First-principles data

PBEsol run on M-YNbO₄ finished: polycrystalline shear modulus in the Voigt-Reuss-Hill approximation = 67.55 GPa, Hill-averaged Young's modulus = 176.8 GPa, Hill-averaged Poisson ratio = 0.309, isotropic aggregate VP = 6.586 km s⁻¹, transverse sound velocity vt of the polycrystalline aggregate = 3.463 km s⁻¹, Debye temperature from elastic constants = 502.5 K
LDA run on SrPbCl₄, (112̄0)-oriented slab, about 8 Å thick ({110} on the underlying cubic axes), with Ge for the outermost Pb finished: theoretical E_gap = 3.02 eV